| Compound | System | Functional | Remark | Result |
|---|---|---|---|---|
| Ti at the Σ9 (114)[1-10] symmetric tilt grain boundary in fcc Rh | one solute atom per 1.23 nm² | PBEsol | the same calculation in r2SCAN missed its lab check | segregation energy from a substitutional site in bulk Rh (negative if bound) (most stable site) -0.33 eV |
| Ge at the coincidence interface of Rh(111) with β-Si3N4(0001) | substituting for Rh 1.1 Å from the interface plane, one solute atom per 1.56 nm², matched at 25:3 surface cells, rotated by 30°, Si3N4 strained by 2% and 2% | r2SCAN | not checked against measurements; an idealized interface, with no sites tried inside the Si3N4 | segregation energy from a substitutional site in bulk Rh (negative if bound) -0.89 eV |
| Cr segregant at the Ti-terminated Rh(111)/TiN(111) coincidence interface | most compressed Rh site, solute density 1/1.00 nm⁻², coincidence cell 16:13, twist 13.9°, ε(TiN) = -0.4%, -0.4% | r2SCAN | not checked against measurements; an idealized interface, with no sites tried inside the TiN | segregation energy from a substitutional site in bulk Rh (negative if bound) 0.16 eV |
| Co at the coherent interface of Rh(111) with Ru(0001) | substituting for Rh 1.1 Å from the interface plane, one solute atom per 0.75 nm², matched at 1:1 surface cells, rotated by 0°, Ru strained by -0.6% and -0.6% | r2SCAN | not checked against measurements; an idealized interface, with no sites tried inside the Ru | segregation energy from a substitutional site in bulk Rh (negative if bound) 0.18 eV |
| interfacial P in the Rh(111)/two-layer graphene coincidence supercell | most open Rh lattice site, one substitutional solute per 0.81 nm² of interface, 13:16 surface-cell coincidence, 13.9° rotation between lattices, graphene strain -1.6% / -1.6% | r2SCAN+rVV10 | not checked against measurements; an idealized interface, with no sites tried inside the graphene | segregation energy from a substitutional site in bulk Rh (negative if bound) -1.29 eV |